Calculated properties

pyrrole adsorbed on bare θ-TaN(0001), ending in Ta, coverage 1.12 per nm², intact / r2SCAN+rVV10 (remark: the surface is metastable, as it has a lower form) / shortest bond length between an C atom of the adsorbate and an Ta atom of the surface 2.12 Å / shortest bond length between an N atom of the adsorbate and an Ta atom of the surface 2.11 Å / largest C-C bond length change upon adsorption 0.179 Å / maximum adsorption-induced C–N bond length change 0.134 Å / maximum adsorption-induced C–H bond length change 0.034 Å